{"compound": "amorphous mixed oxide of indium, gallium and zinc in the atomic proportions 3:1:1", "system": "O atom (bonded to 4 In; 3.39 Å from the defect) at interstitial H (charge -1; as H on metal; nearest metals In at 1.8 Å, In at 1.9 Å, In at 3.1 Å, In at 3.3 Å and Ga at 3.4 Å)", "method": "LAK on r2SCAN geometries", "remark": "such values missed their lab check; a learned potential made the glass; usually not the lowest form at this charge", "quadrupole coupling C_Q of ¹⁷O [MHz]": 1.88}
{"compound": "a-InZnO (In:Zn = 2:1)", "system": "O atom (bonded to 2 In and 1 Zn; 2.88 Å from the defect) at an O vacancy holding one H (charge +1; as H on metal; the missing O was bonded to 3 In and 1 Zn; nearest metals In at 1.9 Å, In at 2.3 Å, In at 2.3 Å, Zn at 2.7 Å and In at 3.3 Å)", "method": "r2SCAN meta-GGA", "remark": "such values missed their lab check; a learned potential made the glass", "quadrupole coupling C_Q of ¹⁷O [MHz]": 3.95, "field-gradient asymmetry η": 0.28}
{"compound": "amorphous In-Ga oxide (In:Ga = 1:5)", "system": "O atom (bonded to 1 In and 2 Ga; 3.09 Å from the defect) at an O vacancy (charge 0; the missing O was bonded to 4 Ga; nearest metals Ga at 1.9 Å, Ga at 1.9 Å, Ga at 2.4 Å, Ga at 2.8 Å and Ga at 3.1 Å)", "method": "HSE06 on r2SCAN geometries", "remark": "such values missed their lab check; a learned potential made the glass; includes a lasting rearrangement of the glass", "quadrupole coupling C_Q of ¹⁷O [MHz]": 5.20}
{"compound": "amorphous mixed oxide of indium, gallium and zinc in the atomic proportions 2:3:1", "system": "O atom (bonded to 1 In, 2 Ga and 1 Zn; 3.92 Å from the defect) at interstitial H (charge -1; as a hydroxyl; nearest metals Zn at 2.2 Å, In at 2.4 Å, In at 2.6 Å, In at 2.8 Å and Ga at 3.3 Å)", "method": "r2SCAN meta-GGA", "remark": "such values missed their lab check; a learned potential made the glass; metals trap two of the electrons, and in HSE06 such forms are almost never as stable as charge +1", "quadrupole coupling C_Q of ¹⁷O [MHz]": 2.47, "field-gradient asymmetry η": 0.75}
{"compound": "amorphous mixed oxide of indium, gallium and zinc in the atomic proportions 3:2:1", "system": "O atom (bonded to 2 In and 1 Ga at 1.84 to 2.13 Å), melt-quench model no. 6, without defects", "method": "r2SCAN with semicore states", "remark": "such values missed their lab check; a learned potential made the glass", "quadrupole coupling C_Q of ¹⁷O [MHz]": 5.86}
{"compound": "amorphous In-Ga oxide (In:Ga = 1:1)", "system": "O atom (bonded to 2 In and 1 Ga at 1.90 to 2.14 Å), defect-free, quenched sample 6", "method": "r2SCAN with semicore states", "remark": "such values missed their lab check; a learned potential made the glass", "quadrupole coupling C_Q of ¹⁷O [MHz]": 5.97}
{"compound": "a-InGaO (In:Ga = 2:1)", "system": "O atom (bonded to 3 In and 1 Ga; 3.66 Å from the defect) at an O vacancy (charge +2; the missing O was bonded to 4 In; nearest metals In at 2.2 Å, In at 2.4 Å, In at 2.6 Å, In at 2.7 Å and In at 3.5 Å)", "method": "LAK on r2SCAN geometries", "remark": "such values missed their lab check; a learned potential made the glass", "quadrupole coupling C_Q of ¹⁷O [MHz]": 1.75}
{"compound": "amorphous In-Ga-Zn oxide (In:Ga:Zn = 1:2:1)", "system": "O atom (bonded to 3 Ga and 1 Zn at 1.88 to 2.29 Å), defect-free, quenched sample 8", "method": "LAK on r2SCAN geometries", "remark": "such values missed their lab check; a learned potential made the glass", "quadrupole coupling C_Q of ¹⁷O [MHz]": 3.13}